First-principles data

At the DFT (PBEsol) level, the (10-10) surface of L11 NiCu (4.3 Å thick) shows an electronic DOS in a window of about ±0.2 eV centered on the Fermi energy of 1.161 states/eV per atom, an electron spin polarization in an energy window around EF of -64.91 % and a largest local spin magnetic moment μ_spin of 0.615 μB.